First-principles data

At the DFT-HSE06 level, LaHfN2 (R-3m) shows a calculated electronic band gap of 0.00 eV. According to rSCAN, SnGe2STe2 (P3m1, trigonal) (pressure: 1 GPa) has a calculated Eg^dir of 0.636 eV. At the SG4 level, Cu2YCaGe2 (P-3m1, trigonal) shows a bulk modulus B0 of 75 GPa. At the TPSS level, BiTi2 (I4/mmm, tetragonal) shows a DOS within ~0.2 eV of EF of 1.198 states/eV per atom. At the PET-OMat-S (machine-learned potential) level, Ga2ZnSc3 (P4/mmm, tetragonal) shows a lowest optical phonon frequency at Γ (imaginary shown as negative) of 102.4 cm-1. At the DFT-HSE06 level, Sn2Be2PAs3 (C2, monoclinic) (under biaxial strain of -1.5% in the (001) plane) shows a calculated electronic band gap of 1.24 eV. At the HISS+SOC level, HfZnBi (I4/mmm) (on the lattice of TiZnBi) shows a DOS within ~0.2 eV of EF of 0.364 states/eV per atom. According to DFT-r2SCAN, GaMn2AgSe4 (I-42m, tetragonal) (remark: not the ground state) has an average electron effective mass of 0.10 m_0. At the MACE-MPA-0 (machine-learned potential) level, AlIn4As3Sb2 (R3m, rhombohedral) (under biaxial strain of -1.5% in the (0001) plane) shows a volume per atom of 30.3 Å³ per atom. At the PET-MAD-S 1.6 (machine-learned potential) level, SnCu4In (F-43m, cubic) shows a longitudinal wave speed cL in a polycrystal of 3.897 km/s, an aggregate shear-wave velocity VS of 1.838 km/s and a Debye temperature from elastic constants of 250.0 K. At the rMS-RPBEl level, AgAuZr4 (P4/mmm, tetragonal) shows a formation energy from the elements of -0.32 eV per atom. According to MACE-MPA-0 (machine-learned potential), L21 SnCo2Ti has a lowest optical phonon frequency at Γ (imaginary shown as negative) of 165.6 cm-1.